{"formula": "gas-phase dissociative electron attachment e⁻ + AlCl(NMe3) → AlCl⁻ + NMe3", "xc": "CCSD(T)//ωB97X-D3(BJ)", "remark": "not checked against measurements", "minimum energy thermochemically required for the reaction at 0 K [eV]": 0.51}
{"formula": "gas-phase dissociative ionization e⁻ + SiEt2Cl2 → SiEtCl2 + C2H5⁺ + 2 e⁻", "xc": "ωB97M-V//ωB97X-D3(BJ)", "remark": "not checked against measurements", "minimum energy thermochemically required for the reaction at 0 K [eV]": 11.87}
{"formula": "gas-phase dissociative ionization e⁻ + Ir(MeCp)(chd) → Ir(chd)⁺ + MeCp + 2 e⁻", "case": "chd: 1,3-cyclohexadiene", "xc": "ωB97M-V//ωB97X-D3(BJ)", "remark": "not checked against measurements", "minimum energy thermochemically required for the reaction at 0 K [eV]": 11.54}
{"formula": "electron-induced dipolar dissociation (DD) of an isolated Al(OH2) molecule into [H2O]⁺ and Al⁻", "xc": "PBE0-D3(BJ)//ωB97X-D3(BJ)", "remark": "not checked against measurements; a structure keeps a stray imaginary mode; the neutral has a lower form", "minimum energy thermochemically required for the reaction at 0 K [eV]": 12.27}
{"formula": "the gas-phase dissociative ionization e⁻ + GaEt2Cl → GaEt2 + Cl⁺ + 2 e⁻", "xc": "B2GP-PLYP-D3(BJ)//ωB97X-D3(BJ)", "remark": "not checked against measurements", "minimum energy thermochemically required for the reaction at 0 K [eV]": 17.59}
{"formula": "gas-phase dissociative ionization e⁻ + Ga(CH2Ph)Cl2 → Ga(CH2Ph)Cl⁺ + Cl + 2 e⁻", "xc": "ωB97M-V//ωB97X-D3(BJ)", "remark": "not checked against measurements", "minimum energy thermochemically required for the reaction at 0 K [eV]": 11.06}
{"formula": "the gas-phase dissociative electron attachment e⁻ + HfCl3Br → HfCl2Br⁻ + Cl", "xc": "B2GP-PLYP-D3(BJ)//ωB97X-D3(BJ)", "remark": "not checked against measurements", "minimum energy thermochemically required for the reaction at 0 K [eV]": 3.91}
{"formula": "gas-phase dissociative electron attachment e⁻ + WCp2H2 → WCp2H⁻ + H", "xc": "r2SCAN-D4//ωB97X-D3(BJ)", "remark": "not checked against measurements", "minimum energy thermochemically required for the reaction at 0 K [eV]": 2.48}
{"formula": "gas-phase dissociative ionization e⁻ + InMe2(OtBu) → InMe2 + OtBu⁺ (rearranged) + 2 e⁻", "xc": "r2SCAN-D4//ωB97X-D3(BJ)", "remark": "not checked against measurements", "minimum energy thermochemically required for the reaction at 0 K [eV]": 9.19}
{"formula": "gas-phase dissociative ionization e⁻ + Ta(NEt)I3 → Ta(NEt)I2 + I⁺ + 2 e⁻", "xc": "PBE0-D3(BJ)//ωB97X-D3(BJ)", "remark": "not checked against measurements; includes a large, rough spin-orbit shift", "minimum energy thermochemically required for the reaction at 0 K [eV]": 13.89}
{"formula": "gas-phase ion-pair formation e⁻ + SnMe2(iPr) → SnMe(iPr)⁺ + CH3⁻ + e⁻", "xc": "PBE0-D3(BJ)//ωB97X-D3(BJ)", "remark": "not checked against measurements", "minimum energy thermochemically required for the reaction at 0 K [eV]": 8.98}
{"formula": "gas-phase ion-pair formation e⁻ + RhH(chd) → Rh(chd)⁺ + H⁻ + e⁻", "case": "chd: 1,3-cyclohexadiene", "xc": "PBE0-D3(BJ)//ωB97X-D3(BJ)", "remark": "not checked against measurements", "minimum energy thermochemically required for the reaction at 0 K [eV]": 8.09}
{"formula": "reaction CFCl2(g) + e⁻ → CFCl(g) + Cl⁻(g)", "xc": "PBE0-D3(BJ)//ωB97X-D3(BJ)", "remark": "not checked against measurements", "minimum energy thermochemically required for the reaction at 0 K [eV]": -0.71}
{"formula": "gas-phase negative ion formation via e⁻ + RuOCl3 → RuOCl2⁻ + Cl", "xc": "CCSD(T)//ωB97X-D3(BJ)", "remark": "not checked against measurements; some of this molecule's thresholds have a large triples correction", "minimum energy thermochemically required for the reaction at 0 K [eV]": -0.76}
{"formula": "gas-phase dissociative ionization e⁻ + TeH(OSiMe3) → Te(OSiMe3) + H⁺ + 2 e⁻", "xc": "CCSD(T)//ωB97X-D3(BJ)", "remark": "not checked against measurements", "minimum energy thermochemically required for the reaction at 0 K [eV]": 16.20}
{"formula": "the gas-phase dissociative electron attachment e⁻ + Nb(SiH3)F4 → NbF4⁻ + SiH3", "xc": "B2GP-PLYP-D3(BJ)//ωB97X-D3(BJ)", "remark": "not checked against measurements", "minimum energy thermochemically required for the reaction at 0 K [eV]": 0.25}
{"formula": "reaction SiHClBrI(g) + e⁻ → SiClBrI(g) + H⁻(g)", "xc": "r2SCAN-D4//ωB97X-D3(BJ)", "remark": "not checked against measurements", "minimum energy thermochemically required for the reaction at 0 K [eV]": 2.81}
{"formula": "the gas-phase dissociative electron attachment e⁻ + Bi(NMe2)2 → Bi(NMe2) + NMe2⁻", "xc": "B2GP-PLYP-D3(BJ)//ωB97X-D3(BJ)", "remark": "not checked against measurements; a ground state's spin is unsure", "minimum energy thermochemically required for the reaction at 0 K [eV]": 1.01}
{"formula": "gas-phase dissociative ionization e⁻ + SiEt(NMe2) → Si(NMe2) + C2H5⁺ + 2 e⁻", "xc": "r2SCAN-D4//ωB97X-D3(BJ)", "remark": "not checked against measurements", "minimum energy thermochemically required for the reaction at 0 K [eV]": 10.87}
{"formula": "reaction TeOBr2(g) + e⁻ → TeBr2(g) + O⁻(g)", "xc": "CCSD(T)//ωB97X-D3(BJ)", "remark": "not checked against measurements", "minimum energy thermochemically required for the reaction at 0 K [eV]": 2.23}
{"formula": "gas-phase dissociative electron attachment e⁻ + CoCp(C2H4) → Co(C2H4)⁻ + Cp", "xc": "ωB97M-V//ωB97X-D3(BJ)", "remark": "not checked against measurements; a ground state's spin is unsure; spin-contaminated", "minimum energy thermochemically required for the reaction at 0 K [eV]": 3.59}
{"formula": "reaction XeF4(g) + e⁻ → XeF3⁺(g) + F(g) + 2e⁻", "xc": "B2GP-PLYP-D3(BJ)//ωB97X-D3(BJ)", "remark": "not checked against measurements", "minimum energy thermochemically required for the reaction at 0 K [eV]": 13.09}
{"formula": "gas-phase dissociative electron attachment e⁻ + BMe2(NH2) → BMe2 + NH2⁻", "xc": "r2SCAN-D4//ωB97X-D3(BJ)", "remark": "not checked against measurements", "minimum energy thermochemically required for the reaction at 0 K [eV]": 4.96}
{"formula": "gas-phase dissociative ionization e⁻ + SiMe3(NCO) → SiMe2(NCO) + CH3⁺ + 2 e⁻", "xc": "ωB97M-V//ωB97X-D3(BJ)", "remark": "not checked against measurements", "minimum energy thermochemically required for the reaction at 0 K [eV]": 13.79}